First-principles data

Compound & Symmetry & System & Theory & Remark & Result \\
\hline
NaLi3H8N4 & C2 & at 3 GPa & PET-MAD-S 1.6+D3(BJ) (machine-learned potential) & doubtful: it relaxed to a cell whose proportions differ from the given one's by over 8% & mean atomic volume 8 Å^3/atom \\
Mn$_{2}$PCl & P3m1, No. 156 & ferromagnetically ordered & PBEsol & - & mean atomic volume 16 Å^3/atom \\
PdNiAg$_{2}$ & Pmmm, No. 47 & AFM, alternating (100) planes & PBE & - & mass density 10.25 g/cm^3; average nearest-neighbor distance ⟨d$_{NN}$⟩ 2.737 angstrom \\
Ge2ZrTiO6 & Amm2 & - & LDA & - & calculated direct band gap 2.499 eV \\